Crystal  Case  Theory  Remark  Vertical level above valence band of monolayer WS2 (charge +1 to +2) [eV]  Lattice relaxation energy following the vertical +1 → +2 transition [eV]  Configuration-coordinate difference ΔQ between the +2 and +1 charge states [amu^½ Å]
V_O near the a-HfO₂/1L-WS₂ interface  interface 1, depth 5.2 Å into a-HfO₂, 4 hafnium neighbors  HSE06+D3(BJ)  one site in one model; one charge is only metastable; includes a wider rearrangement of the stack; not converged with the cell's size; a lower structure may be missing; this method missed its lab check; includes rebonding  0.75  3.09  40.0